At the HSE06 level, LaP4ScZr2 in P2_1/m (2:2 superlattice) (remark: doubtful: it includes the strain energy of another functional's geometry) shows a formation energy of -1.58 eV per atom.